Relaxed structures from a DFT study of these cases:
- an As dangling bond (backed by two Ga and one As) with added NH2 near the interface of Al2O3 on As-terminated GaAs(001)
- an As dangling bond (backed by two Ga and one As) near the interface of Al2O3 on As-terminated GaAs(001)

They can include metastable forms and reference structures, such as a clean host or a free molecule. Learned potentials proposed many of the starting structures, and made any amorphous part.

A periodic cell (Al56As56Ga48H5NO78, charge -2), relaxed in HSE06:
244
Lattice="11.3358 0 0 0 11.3358 0 -0.0883 -0.3394 31.3893" pbc="T T T"
As 1.798 1.171 0.041
As 9.695 3.422 0.021
As 1.115 6.512 0.271
As 7.518 7.172 0.273
As 3.904 3.782 0.441
As 10.318 10.135 0.479
H 0.088 5.435 0.571
As 4.939 10.108 0.753
As 6.597 0.545 1.034
Ga 0.032 2.367 1.421
Ga 8.59 5.211 1.378
Ga 11.258 8.181 1.647
Ga 2.889 11.183 1.744
Ga 2.757 5.386 1.767
Ga 5.48 2.67 1.893
Ga 5.961 8.132 1.87
Ga 8.628 10.818 2.062
As 1.343 3.851 3.106
As 7.171 3.975 3.085
As 9.884 6.682 3.073
As 4.278 6.81 3.121
As 1.476 9.587 3.064
As 10.009 1.148 3.19
As 4.196 1.165 3.356
As 7.163 9.501 3.481
Ga -0.012 5.313 4.508
Ga 5.698 5.355 4.516
Ga 0.068 10.993 4.54
Ga 8.559 2.56 4.562
Ga 2.873 8.22 4.551
Ga 2.733 2.576 4.664
Ga 8.609 8.021 4.702
Ga 5.673 11.041 4.694
As 1.442 6.745 5.949
As 7.145 1.135 6.026
As 4.267 3.964 6.001
As 9.934 3.953 6.043
As 10.002 9.569 6.017
As 1.403 1.068 6.067
As 7.081 6.697 6.074
As 4.243 9.601 6.065
Ga -0.013 2.497 7.447
Ga 5.681 2.535 7.412
Ga 2.849 5.369 7.418
Ga 0.062 8.148 7.413
Ga 5.68 8.175 7.444
Ga 8.549 10.997 7.412
Ga 8.505 5.309 7.482
Ga 2.838 11.017 7.483
As 4.282 1.117 8.865
As 9.924 1.078 8.889
As 1.431 3.924 8.852
As 7.078 3.908 8.899
As 4.257 6.773 8.88
As 9.945 6.764 8.853
As 1.429 9.562 8.884
As 7.113 9.596 8.857
Ga 2.851 2.519 10.283
Ga 8.495 2.489 10.302
Ga -0.002 5.329 10.267
Ga 5.678 5.361 10.288
Ga 2.842 8.172 10.313
Ga 8.525 8.167 10.273
Ga -0.004 10.964 10.285
Ga 5.707 11.037 10.271
As 1.427 1.054 11.67
As 4.261 3.961 11.711
As 9.874 3.96 11.708
As 1.415 6.721 11.716
As 7.121 6.753 11.725
As 4.273 9.628 11.686
As 9.898 9.573 11.74
As 7.118 1.077 11.756
Ga 11.279 2.459 13.007
Ga 5.719 2.577 13.102
Ga 11.289 8.095 13.113
Ga 5.718 8.235 13.068
Ga 2.862 11.022 13.134
Ga 2.826 5.329 13.167
Ga 8.479 5.342 13.238
Ga 8.517 10.988 13.219
As 1.372 3.786 14.442
As 4.286 1.2 14.487
As 4.321 6.834 14.497
As 1.404 9.513 14.466
As 9.975 1.105 14.552
As 7.056 9.555 14.63
As 7.065 3.9 14.688
As 9.93 6.744 14.68
Ga 11.239 5.046 15.925
Ga 2.855 8.191 15.915
Ga 0.133 10.993 15.919
Ga 5.677 11.147 15.922
Ga 2.817 2.506 15.98
Ga 5.515 5.326 16.016
Ga 8.55 2.436 16.098
Ga 8.562 8.242 16.136
As 1.958 6.069 16.994
As 3.696 10.232 17.169
As 9.572 10.192 17.159
As 1.877 0.635 17.404
As 3.722 4.357 17.422
As 10.133 3.599 17.53
As 7.074 6.695 17.503
As 7.042 1.04 17.569
H 5.948 2.13 17.734
H 1.517 6.341 18.411
Al 8.684 5.195 18.624
Al 10.001 9.854 19.438
Al 4.204 10.299 19.527
O 9.725 6.093 19.721
Al 6.35 7.418 19.695
O 10.85 8.337 19.953
O 5.033 8.764 20.005
O 5.286 0.313 20.135
O 8.361 10.134 20.123
O 8.157 4.333 20.194
O 2.536 10.304 20.216
Al 7.242 0.137 20.312
O 5.049 6.289 20.324
O 2.176 7.469 20.25
O 2.704 1.955 20.368
Al 1.141 9.058 20.417
Al 1.453 0.556 20.528
O 5.444 3.257 20.517
O 0.035 10.646 20.453
O 8.224 1.607 20.595
Al 4.418 1.799 20.681
O 0.236 1.946 20.671
O 0.332 4.608 20.689
Al 3.897 7.582 20.682
O 2.811 4.643 20.811
Al 1.536 5.877 20.845
O 7.702 7.738 20.779
Al 7.218 3.073 20.883
Al 9.558 7.414 20.927
Al 1.512 3.246 21.035
Al 9.866 4.751 20.966
Al 4.565 4.768 21.138
Al 9.955 1.647 21.335
Al 7.828 9.219 21.858
O 9.651 3.255 22.099
O 9.56 8.891 22.139
O 7.192 10.912 22.142
O 9.73 6.063 22.191
O 1.009 9.017 22.184
O 1.729 0.623 22.388
O 4.39 1.642 22.448
O 3.725 7.778 22.406
Al 10.888 10.102 22.415
O 10.079 0.369 22.518
O 1.338 6.335 22.556
O 6.985 2.843 22.658
O 4.817 4.988 22.794
O 1.488 3.428 22.971
Al 2.053 7.897 23.03
O 4.142 10.261 22.987
Al 3.336 0.357 23.134
O 6.647 8.531 23.168
Al 4.901 8.809 23.285
Al 8.566 3.032 23.476
Al 5.575 2.255 23.571
Al 1.349 1.8 23.723
Al 7.567 0.129 23.788
Al 1.323 5.053 23.788
Al 9.553 5.936 23.921
O 11.197 10.308 24.195
O 8.614 1.506 24.272
O 8.496 4.519 24.354
O 8.735 7.383 24.447
O 6.059 0.768 24.482
Al 4.62 5.101 24.519
Al 10.058 0.383 24.6
O 2.718 1.056 24.627
O 8.678 10.36 24.602
O 11.236 1.813 24.651
O 11.094 5.368 24.685
O 2.77 5.589 24.655
O 2.039 8.449 24.674
O 5.043 3.346 24.768
Al 6.7 7.688 24.827
O 4.899 8.272 24.953
O 6.279 5.971 25.051
Al 9.108 8.832 25.381
Al 0.747 9.462 25.4
Al 7.54 4.966 25.809
Al 3.429 8.991 25.871
Al 5.615 0.268 26.162
O 4.225 10.561 26.154
O 7.542 8.512 26.261
O 10.709 8.683 26.291
Al 2.772 0.521 26.436
O 1.888 10.254 26.385
O 10.315 0.437 26.483
Al 11.247 1.982 26.48
Al 4.925 3.326 26.534
O 4.174 4.885 26.481
Al 2.769 5.914 26.467
Al 10.803 5.114 26.554
O 8.991 5.685 26.6
O 4.518 1.591 26.791
O 1.645 2.005 26.753
O 6.657 3.812 26.831
O 10.473 3.458 26.979
O 1.148 5.516 26.969
O 3.183 7.598 26.971
O 6.973 0.015 27.119
Al 7.665 8.343 27.985
Al 11.095 8.568 28.126
Al 10.364 0.171 28.252
Al 8.819 5.717 28.396
O 7.327 6.687 28.44
O 2.666 0.612 28.46
O 11.17 1.695 28.611
Al 1.742 2.326 28.566
Al 6.776 3.662 28.638
O 10.539 5.525 28.595
O 9.379 8.377 28.608
O 0.212 10.214 28.64
Al 4.414 1.383 28.689
O 3.484 2.98 28.679
O 1.048 7.538 28.674
Al 2.956 7.637 28.77
Al 6.99 -0.047 28.863
O 6.034 2.142 28.893
O 8.432 4.089 28.886
Al 1.031 5.664 28.922
O 8.894 -0.278 29.026
Al 10.486 3.488 29.025
O 2.893 5.81 29.021
O 5.129 -0.225 29.092
O 0.958 3.836 29.138
O 5.572 4.868 29.225
O 4.802 7.748 29.312
O 7.072 9.403 29.265
O 2.944 9.347 29.378
Al 1.777 10.687 29.475
Al 3.884 4.423 29.653
Al 6.039 6.515 29.732
Al 4.731 9.514 29.754
Al 8.806 9.502 30.011
H 6.622 1.56 30.499
N 7.155 0.715 30.703
H 8.099 1.083 30.898

A periodic cell (Al56As56Ga48H5NO78), relaxed in HSE06:
244
Lattice="11.3358 0 0 0 11.3358 0 -0.0883 -0.3394 31.3893" pbc="T T T"
As 9.693 3.468 0.012
As 3.656 3.485 0.253
As 1.132 6.49 0.274
As 7.555 7.28 0.306
As 0.87 0.357 0.389
H 0.064 5.433 0.51
As 10.349 9.982 0.587
As 4.861 10.11 0.767
As 6.55 0.529 1.051
Ga 8.566 5.24 1.381
Ga 11.187 2.482 1.617
Ga 2.719 5.225 1.687
Ga 5.345 2.633 1.828
Ga 0.053 8.016 1.83
Ga 5.91 8.117 1.885
Ga 2.751 10.977 1.904
Ga 8.587 10.86 2.148
As 7.078 3.934 3.018
As 9.834 6.632 3.122
As 4.238 6.695 3.059
As 1.326 3.813 3.16
As 4.093 1.119 3.331
As 9.949 1.132 3.301
As 1.44 9.444 3.271
As 7.13 9.472 3.491
Ga 5.654 5.294 4.515
Ga 8.417 2.537 4.595
Ga 11.272 5.256 4.567
Ga 2.876 8.033 4.636
Ga 2.692 2.511 4.723
Ga 8.553 7.985 4.746
Ga 0.007 10.94 4.653
Ga 5.6 10.998 4.695
As 7.053 1.087 6.045
As 4.226 3.919 6.016
As 9.857 3.893 6.05
As 1.392 6.648 6.014
As 1.361 1.021 6.117
As 7.026 6.639 6.077
As 4.21 9.523 6.066
As 9.934 9.514 6.069
Ga 8.479 10.959 7.449
Ga 5.621 2.494 7.454
Ga 11.259 2.451 7.482
Ga 2.809 5.289 7.479
Ga 8.455 5.267 7.507
Ga 0.019 8.095 7.459
Ga 5.646 8.122 7.475
Ga 2.804 10.943 7.509
As 9.866 1.032 8.907
As 4.234 1.06 8.88
As 1.375 3.861 8.882
As 7.033 3.865 8.914
As 4.215 6.724 8.896
As 9.897 6.713 8.872
As 1.39 9.51 8.904
As 7.064 9.547 8.881
Ga 2.804 2.458 10.311
Ga 8.45 2.453 10.329
Ga 5.64 5.321 10.313
Ga 11.292 5.286 10.297
Ga 2.806 8.124 10.341
Ga 8.486 8.125 10.302
Ga 11.291 10.922 10.305
Ga 5.664 10.994 10.301
As 1.384 1.005 11.69
As 4.219 3.916 11.715
As 9.832 3.921 11.722
As 1.377 6.679 11.73
As 7.081 6.712 11.74
As 4.231 9.586 11.702
As 7.077 1.038 11.77
As 9.861 9.534 11.751
Ga 11.245 2.426 13.021
Ga 5.681 2.545 13.117
Ga 11.258 8.061 13.129
Ga 5.681 8.199 13.086
Ga 2.794 5.288 13.181
Ga 2.827 10.982 13.158
Ga 8.485 10.955 13.234
Ga 8.444 5.307 13.257
As 4.253 1.168 14.497
As 1.344 3.748 14.45
As 4.286 6.796 14.506
As 1.373 9.474 14.482
As 9.946 1.075 14.559
As 7.028 9.52 14.633
As 7.032 3.867 14.697
As 9.902 6.708 14.684
Ga 11.215 5.015 15.929
Ga 2.826 8.156 15.932
Ga 0.099 10.958 15.925
Ga 5.656 11.118 15.923
Ga 2.793 2.48 15.994
Ga 5.487 5.297 16.027
Ga 8.529 2.414 16.105
Ga 8.536 8.207 16.136
As 1.931 6.034 17.008
As 9.532 10.166 17.148
As 3.679 10.203 17.162
As 1.85 0.601 17.408
As 3.699 4.326 17.433
As 10.111 3.577 17.536
As 7.051 6.679 17.498
As 7.029 1.012 17.567
H 5.936 2.102 17.74
H 1.468 6.289 18.425
Al 8.682 5.207 18.61
Al 10.027 9.861 19.416
Al 4.24 10.304 19.503
O 9.733 6.121 19.69
Al 6.387 7.429 19.698
O 10.89 8.351 19.945
O 5.072 8.777 19.999
O 5.306 0.327 20.111
O 8.404 10.168 20.129
O 8.173 4.362 20.191
O 2.222 7.51 20.216
O 2.576 10.329 20.19
Al 7.266 0.163 20.285
O 2.738 1.999 20.304
Al 1.479 0.588 20.412
O 5.097 6.302 20.36
Al 1.184 9.088 20.389
O 0.062 10.668 20.411
O 5.473 3.289 20.483
O 8.239 1.637 20.589
Al 4.452 1.832 20.623
O 0.259 1.979 20.613
O 0.353 4.646 20.632
Al 3.934 7.597 20.667
O 2.838 4.691 20.781
Al 1.554 5.922 20.779
O 7.742 7.773 20.768
Al 7.233 3.102 20.879
Al 1.538 3.287 20.947
Al 9.886 4.777 20.929
Al 9.589 7.437 20.906
Al 4.588 4.776 21.141
Al 9.982 1.683 21.293
Al 7.876 9.26 21.84
O 9.682 3.286 22.077
O 9.606 8.922 22.135
O 7.215 10.942 22.131
O 9.745 6.081 22.167
O 1.06 9.06 22.16
O 1.765 0.631 22.286
O 4.438 1.673 22.395
O 3.768 7.775 22.396
Al 10.938 10.14 22.37
O 10.138 0.416 22.494
O 1.341 6.382 22.495
O 6.993 2.891 22.662
O 4.84 4.866 22.82
O 1.502 3.459 22.884
Al 3.382 0.371 23.005
Al 2.088 7.924 22.998
O 4.171 10.259 23.003
O 6.702 8.548 23.162
Al 4.956 8.809 23.259
Al 8.583 3.068 23.444
Al 1.373 1.822 23.576
Al 5.543 2.36 23.576
Al 1.33 5.077 23.691
Al 7.588 0.192 23.761
Al 9.558 5.948 23.888
O 8.668 1.549 24.246
O 11.246 10.357 24.163
O 8.521 4.528 24.37
Al 10.099 0.426 24.535
O 6.101 0.856 24.477
O 2.767 1.122 24.486
Al 4.63 5.099 24.542
O 8.781 7.401 24.455
O -0.01 1.837 24.603
O 11.115 5.376 24.636
O 2.748 5.627 24.591
O 8.712 10.416 24.581
O 2.089 8.491 24.651
Al 6.763 7.689 24.809
O 4.954 3.333 24.87
O 4.948 8.248 24.928
O 6.324 5.974 25.033
Al 9.157 8.884 25.337
Al 0.817 9.534 25.363
Al 7.532 4.943 25.826
Al 3.509 9.009 25.802
O 4.306 10.579 26.032
Al 5.685 0.318 26.14
Al 2.902 0.544 26.172
O 7.607 8.544 26.257
O 10.775 8.754 26.26
Al 0.021 1.995 26.394
O 4.169 5.038 26.439
Al 2.745 6.029 26.363
O 1.96 10.345 26.355
O 10.372 0.505 26.462
Al 10.839 5.122 26.464
O 9.03 5.643 26.614
Al 4.747 3.389 26.671
O 4.487 1.529 26.818
O 1.75 1.874 26.778
O 6.565 3.872 26.892
O 10.635 3.473 26.962
O 1.148 5.611 26.956
O 3.18 7.681 26.955
O 7.022 0.079 27.136
Al 7.762 8.386 27.976
Al 11.169 8.656 28.065
Al 10.424 0.282 28.22
O 3.641 3.175 28.366
Al 8.86 5.673 28.399
Al 1.813 2.403 28.51
O 7.424 6.737 28.472
O 9.478 8.483 28.595
O 0.261 10.304 28.621
Al 4.439 1.419 28.727
O -0.075 1.763 28.661
Al 6.76 3.699 28.671
O 10.571 5.488 28.681
O 1.068 7.601 28.675
Al 2.97 7.708 28.747
Al 7.019 -0.01 28.87
O 8.433 4.069 28.893
Al 1.064 5.732 28.887
O 2.674 0.888 29.04
O 6.035 2.171 28.971
Al 10.605 3.528 29.026
O 5.155 -0.217 29.067
O 8.98 -0.135 29.064
O 1.091 3.895 29.137
O 2.916 5.907 29.07
O 5.606 4.947 29.343
O 4.838 7.837 29.29
O 7.212 9.466 29.268
O 2.924 9.43 29.383
Al 1.759 10.761 29.544
Al 3.888 4.483 29.6
Al 6.1 6.62 29.722
Al 4.695 9.574 29.766
Al 8.938 9.63 29.93
H 6.613 1.547 30.515
N 7.147 0.704 30.738
H 8.081 1.087 30.951

A periodic cell (Al56As56Ga48H4O78), relaxed in r2SCAN:
242
Lattice="11.3358 0 0 0 11.3358 0 -0.0883 -0.3394 31.3893" pbc="T T T"
As 9.641 3.422 0.066
As 3.606 3.323 0.311
As 1.101 6.5 0.263
As 7.517 7.218 0.304
As 1.732 1.262 0.373
As 10.399 10.155 0.437
H 0.026 5.458 0.519
As 4.928 10.13 0.754
As 6.644 0.545 0.921
Ga 8.582 5.247 1.393
Ga 11.222 2.546 1.651
Ga 2.644 5.24 1.73
Ga 11.281 8.176 1.658
Ga 5.447 2.53 1.869
Ga 5.942 8.146 1.881
Ga 2.944 11.124 1.937
Ga 8.682 10.873 2.004
As 7.087 3.964 3.013
As 4.25 6.71 3.021
As 9.88 6.701 3.082
As 1.453 9.556 3.108
As 1.319 3.855 3.226
As 9.971 1.143 3.264
As 4.239 1.139 3.449
As 7.208 9.531 3.429
Ga 5.664 5.328 4.506
Ga 2.861 8.127 4.525
Ga 8.466 2.553 4.568
Ga 11.29 5.359 4.574
Ga 0.049 10.98 4.598
Ga 2.748 2.551 4.737
Ga 8.597 8.039 4.702
Ga 5.728 10.994 4.74
As 9.883 3.943 6.02
As 4.262 3.965 6.027
As 1.435 6.738 5.982
As 7.06 6.688 6.035
As 4.239 9.54 6.021
As 9.986 9.554 6.04
As 1.393 1.049 6.089
As 7.13 1.126 6.066
Ga 5.664 2.525 7.447
Ga 11.29 2.491 7.448
Ga 0.05 8.144 7.444
Ga 5.667 8.146 7.444
Ga 8.546 10.989 7.445
Ga 8.477 5.308 7.476
Ga 2.837 5.354 7.453
Ga 2.841 10.97 7.473
As 1.404 3.907 8.846
As 9.925 6.746 8.845
As 7.096 9.575 8.846
As 4.265 1.084 8.855
As 9.917 1.072 8.896
As 7.07 3.904 8.898
As 4.249 6.761 8.885
As 1.428 9.548 8.887
Ga 2.83 2.491 10.275
Ga 8.484 2.483 10.309
Ga -0.022 5.314 10.271
Ga 5.668 5.348 10.297
Ga 2.835 8.156 10.325
Ga 8.508 8.151 10.274
Ga -0.004 10.955 10.29
Ga 5.696 11.016 10.274
As 1.419 1.04 11.67
As 7.105 1.064 11.744
As 4.247 3.938 11.69
As 9.864 3.945 11.706
As 1.401 6.704 11.705
As 7.108 6.74 11.721
As 4.266 9.612 11.684
As 9.888 9.558 11.722
Ga 11.272 2.446 13.006
Ga 5.703 2.562 13.096
Ga 11.276 8.082 13.104
Ga 5.704 8.216 13.072
Ga 2.857 11.008 13.133
Ga 2.816 5.307 13.153
Ga 8.467 5.329 13.235
Ga 8.509 10.973 13.206
As 1.372 3.768 14.431
As 1.397 9.494 14.447
As 9.967 1.088 14.535
As 4.277 1.189 14.481
As 4.306 6.81 14.488
As 7.051 9.54 14.614
As 7.05 3.888 14.675
As 9.92 6.728 14.664
Ga 11.24 5.035 15.903
Ga 2.844 8.176 15.908
Ga 0.127 10.972 15.896
Ga 5.674 11.131 15.905
Ga 2.81 2.493 15.985
Ga 5.5 5.309 16.017
Ga 8.547 2.428 16.077
Ga 8.548 8.222 16.123
As 1.933 6.064 17.003
As 9.597 10.14 17.145
As 3.712 10.195 17.152
As 1.862 0.61 17.39
As 3.713 4.342 17.433
As 7.051 1.021 17.545
As 10.136 3.59 17.499
As 7.056 6.686 17.505
H 5.953 2.108 17.715
H 1.454 6.303 18.421
Al 8.703 5.202 18.592
Al 10.036 9.832 19.417
Al 4.237 10.254 19.505
O 9.734 6.103 19.702
Al 6.389 7.387 19.724
O 10.896 8.319 19.969
O 5.062 8.725 20.026
O 5.304 0.283 20.096
O 8.405 10.121 20.12
O 8.185 4.325 20.152
O 2.23 7.484 20.243
O 2.569 10.301 20.181
Al 7.264 0.116 20.287
O 2.715 1.978 20.27
Al 1.47 0.56 20.422
O 5.47 3.24 20.426
Al 1.187 9.063 20.402
O 0.058 10.643 20.421
O 5.12 6.251 20.451
O 8.245 1.592 20.575
Al 4.433 1.787 20.577
O 0.247 1.951 20.621
O 0.346 4.62 20.634
Al 3.936 7.547 20.717
Al 7.237 3.062 20.819
O 2.832 4.673 20.809
Al 1.538 5.902 20.79
O 7.737 7.733 20.8
Al 1.524 3.257 20.949
Al 9.879 4.747 20.935
Al 9.587 7.411 20.927
Al 4.583 4.692 21.131
Al 9.973 1.65 21.3
Al 7.864 9.223 21.869
O 9.685 3.261 22.083
O 7.197 10.904 22.118
O 9.727 6.045 22.185
O 9.598 8.888 22.157
O 1.061 9.044 22.18
O 1.765 0.607 22.291
O 4.386 1.696 22.349
Al 10.927 10.107 22.395
O 10.126 0.383 22.504
O 1.316 6.357 22.514
O 3.758 7.705 22.454
O 7.002 2.915 22.598
O 4.835 4.541 22.85
O 1.477 3.431 22.899
Al 3.4 0.379 23.028
Al 2.063 7.899 23.034
O 4.148 10.235 22.952
O 6.676 8.512 23.182
Al 4.932 8.797 23.281
Al 5.44 2.605 23.442
Al 8.558 3.059 23.434
Al 1.34 1.785 23.584
Al 7.503 0.211 23.749
Al 1.302 5.047 23.708
Al 9.531 5.931 23.911
O 8.622 1.536 24.237
O 11.193 10.314 24.2
O 6 0.929 24.351
O 8.489 4.505 24.395
Al 10.032 0.391 24.534
O 2.736 1.109 24.506
O 8.756 7.387 24.483
O -0.063 1.789 24.596
Al 4.596 5.068 24.585
O 2.747 5.608 24.595
O 8.642 10.4 24.571
O 11.094 5.358 24.661
O 2.048 8.47 24.692
Al 6.733 7.663 24.837
O 4.96 3.334 24.941
O 6.281 5.932 25.036
O 4.913 8.231 24.954
Al 9.109 8.883 25.374
Al 0.766 9.511 25.419
Al 3.473 8.995 25.828
Al 7.497 4.899 25.864
Al 5.604 0.351 25.98
O 4.236 10.588 25.97
Al 2.839 0.543 26.21
O 7.558 8.502 26.288
O 10.722 8.759 26.33
Al -0.049 1.983 26.373
Al 2.713 6.033 26.386
O 1.894 10.344 26.413
O 10.303 0.498 26.518
O 4.132 5.038 26.493
Al 10.812 5.109 26.496
O 8.99 5.618 26.648
O 1.685 1.916 26.749
Al 4.73 3.388 26.709
O 4.479 1.525 26.802
O 6.98 0.041 26.911
O 10.598 3.457 26.977
O 6.537 3.847 26.985
O 1.12 5.613 26.988
O 3.152 7.678 26.996
Al 7.694 8.354 28.015
Al 11.113 8.693 28.159
Al 10.332 0.303 28.298
O 3.723 3.122 28.393
Al 8.823 5.635 28.433
Al 1.734 2.354 28.493
O 7.375 6.686 28.505
Al 6.952 0.101 28.628
O 9.391 8.563 28.63
Al 4.465 1.362 28.684
O 11.224 1.757 28.73
O 10.543 5.471 28.722
O 1.035 7.614 28.717
O 0.218 10.351 28.737
O 2.691 0.838 28.843
Al 6.785 3.557 28.756
Al 2.949 7.706 28.796
O 8.445 4.012 28.922
Al 1.031 5.734 28.941
O 5.149 -0.265 28.986
O 6.227 1.909 28.975
O 8.786 -0.022 29.095
Al 10.566 3.514 29.111
O 2.899 5.882 29.11
O 1.101 3.873 29.151
O 7.082 9.498 29.236
O 4.821 7.763 29.313
O 2.945 9.427 29.437
O 5.579 4.792 29.464
Al 3.814 4.423 29.605
Al 1.802 10.794 29.573
Al 6.059 6.515 29.765
Al 4.787 9.525 29.753
Al 8.78 9.69 29.992
H 6.81 0.508 30.851
